DFT results

Formula  Symmetry  System  Theory  Lowest optical phonon at the zone centre (negative if imaginary) [cm⁻¹]
AlN  -  nanosheet  r2SCAN+rVV10  440.0
rhombohedral InGaAsSb  R3m  -  DFT (LDA)  42.37